compound  system  theory  remark  result
90° ferroelectric domain wall lying in the (011) plane of Pca2_1 Zr₀.₇₅Hf₀.₂₅O₂ in the head-to-tail configuration  a twin that exchanges b and c, by the operation (-a,c,b), cations ordered with one Hf in each 12-atom cell  GGA-PBEsol  not checked against measurements  domain wall energy density 507 mJ/m²; barrier for the whole wall to move one step, with oxygen staying in its cation tetrahedron 134.0 mJ/m²; ΔP across the wall (O staying in its cation tetrahedron) 77.2 μC cm⁻²
w-AlN with a 180° domain wall on (31-40)  IDB*-type boundary kinked every 3½ cells, advancing by displacement of its kinks, biaxially strained by +4% in the plane normal to the polar axis  LDA on r2SCAN+rVV10 geometries  not checked against measurements  domain wall energy density 233.9 mJ/m²; Ea for one-step motion of the whole domain wall, per unit area 85.9 mJ/m²
the 180° domain wall on (31-40) in wurtzite CuBr  an IDB* with a kink every 3½ cells, whose step moves those kinks  r2SCAN+rVV10  not checked against measurements; the cell's two walls may interact  domain wall energy density -14.7 mJ/m²; Ea for one-step motion of the whole domain wall, per unit area 23.4 mJ/m²
w-InN with a 180° domain wall on (31-40)  IDB*-type boundary kinked every 3½ cells, advancing by displacement of its kinks, biaxially strained by -2% in the plane normal to the polar axis  r2SCAN+rVV10  not checked against measurements; one structure has almost no gap  domain wall energy density 282.1 mJ/m²; Ea for one-step motion of the whole domain wall, per unit area 126.0 mJ/m²
(100) 180° DW in polar Pca21-phase HfO₂  with the tetragonal pattern kept and the polar layers in register, under -2% biaxial strain normal to the polar axis  HSE06 on r2SCAN+rVV10 geometries  not checked against measurements  domain wall energy density 267.6 mJ/m²; barrier for the whole wall to move one step, with oxygen staying in its cation tetrahedron 89.4 mJ/m²
(010) 180° DW in polar Pca21-phase Hf₀.₅Zr₀.₅O₂  with the tetragonal pattern kept and the polar layers shifted by half a cell, cations ordered in planes that alternate along c, at +2% biaxial strain across the polar axis  LDA on r2SCAN+rVV10 geometries  not checked against measurements  domain wall energy density 313.9 mJ/m²; barrier for the whole wall to move one step, with oxygen staying in its cation tetrahedron 43.5 mJ/m²
the 180° domain wall on (11-20) in wurtzite ZnS  the armchair inversion boundary, at -4% biaxial strain across the polar axis  GGA-PBEsol  not checked against measurements  domain wall energy density 246.2 mJ/m²; Ea for one-step motion of the whole domain wall, per unit area 188.7 mJ/m²; domain-to-domain polarization change, ΔP 144.9 μC cm⁻²
the 180° domain wall on (10-10) in wurtzite Zn0.917Be0.083O  the zigzag inversion boundary IDB*, one random arrangement of 216 sites  LDA on r2SCAN+rVV10 geometries  not checked against measurements  domain wall energy density 196 mJ/m²; mean DW migration barrier, planar wall, per step 279 mJ/m²